Simulation summary

Compound  Space group  System  Functional  Remark  Result  measured
rock-salt HfN  Fm-3m  (110) surface, 9.6 Å film  DFT-PBE  -  surface energy 2.61 J/m2  -
HfSnO4  #65  Sb_Sn defect, +3% biaxial strain in the (001) plane ({001} in the parent tetragonal cell), 1/4 doping  r2SCANh  -  calculated widest gap near the Fermi level 2.283 eV; calculated gap between filled and empty levels 0.000 eV  -
MgCuAl2  Cmcm  (001) surface, 10.6 Å film  DFT-PBEsol  -  density of states within about 0.2 eV of the Fermi level 0.458 states/eV per atom  -
ordered Hf0.2Zr0.8O2  #87  Nb_Hf defect, site fraction 1/4  DFT-PBE  doubtful  substitution energy 3.40 eV  -
CaF2-type CoSi2  -  Zn_Co defect, site fraction 1/8  PW91  -  density of states within about 0.4 eV of the Fermi level 0.264 states/eV per atom  -
rutile ZnF2  -  Au_Zn defect, site fraction 1/8  DFT-PBE  -  substitution energy 5.11 eV  -
W  -  (110)-oriented surface, 6.7 Å thin film  AM05  -  surface energy 3.73 J/m2  W (Im-3m): mean surface energy 2.9 J/m² (crystal-vapour)
ordered Sc0.5Al0.5N  #156  (11-20)-oriented surface, 8.3 Å thin film  revPBE  -  calculated smallest direct gap 2.394 eV  -
guanajuatite (Bi2Se3)  -  (100)-oriented surface, 5.8 Å thin film  PBE+D3(BJ)  -  electron affinity 4.48 eV  -
ordered Ge0.125Si0.875  #1  Ge_Si^0 defect (site 3 of 7), Ge-rich environment, 32 atoms per supercell  PET-OMAD-S (machine-learned potential)  -  formation energy 0.04 eV  -
Pb2SnSe2Te  #139  -  DFT (LDA)  -  shear modulus (Hill average) 29.83 GPa; Young's modulus (Hill average) 75.90 GPa; elastic constant C11 94.99 GPa; elastic constant C12 60.56 GPa; elastic constant C13 9.99 GPa; elastic constant C33 148.2 GPa  -
Zn8Se2TeS5  #6  -  Stillinger-Weber (force field)  -  volume 21.8 Å³/atom  -
ZrHf3Al2N2  #156  Ga_Al defect (next to 6 Al and 6 Hf), 25% Ga-doped  DFT-PBE  -  density of states within about 0.4 eV of the Fermi level 0.338 states/eV per atom  -
TiO2(B)  #12  -  DFT-PBEsol  -  shortest distance between two atoms 1.766 Å  -
HfTiS2Se2  -  Bi substituting for Hf in a sheet, 16.7% Bi  DFT-PBE  -  height between the outermost atoms 3.138 Å; mean distance from the doped site to its 6 nearest neighbours 2.810 Å; change in area per atom 1.612 %  -
Ti4CN3  #221  Nb_Ti defect (next to 6 N), 12.5% Nb-doped  DFT-PBEsol  -  lattice constant a 4.250 Å; mean distance from the doped site to its 6 nearest neighbours 2.158 Å; change in volume per atom 1.658 %  -